Task: estimate the ensemble Monte Carlo (on r2SCAN's valleys corrected by HSE06) result for CuZn2AlSe4 (I-42m, no. 121).
Answer: electron drift velocity reduction from E_peak to 2E_peak 32 %, electron v_d,max 1.82 10⁷ cm/s, field E at which electron v_d reaches 90% of v_max 22 kV/cm, electron mobility parallel to the electric field (Monte Carlo) 980 cm2/V·s, electron peak-velocity field 29 kV/cm and average carrier energy for electrons under a 100 kV/cm applied field 0.879 eV

Task: estimate the ensemble Monte Carlo (on r2SCAN's valleys corrected by HSE06) result for MgCdSn2As4 (I-4, no. 82).
Answer: electron drift velocity reduction from E_peak to 2E_peak 31 %, electron v_d,max 2.23 10⁷ cm/s, field E at which electron v_d reaches 90% of v_max 3.3 kV/cm, electron mobility parallel to the electric field (Monte Carlo) 8200 cm2/V·s, electron peak-velocity field 4.7 kV/cm and mean electron velocity over the first 50 nm of travel (E = 100 kV/cm) 5.59 10⁷ cm/s